Simulation summary

1. Pca2_1 Hf0.5Zr0.5O2(111) ferroelectric capacitor with Ir(111) electrodes under short-circuit boundary conditions, 6 cation planes thick, ordered alloy, fcc Ir strained to fit the film, abrupt single-domain model, polarization counted from cubic fluorite, with 1 O added for each outermost cation at its top interface, polarized away from the top interface, at the interface that the polarization points away from: r2SCAN+rVV10 (remark: not checked against measurements) number of contacts per unit area between film Zr and electrode Ir atoms 2.2 per nm², d_min(Zr_film–Ir_electrode) 3.76 angstrom, mean contact distance d(Zr_film–Ir_electrode) 3.76 angstrom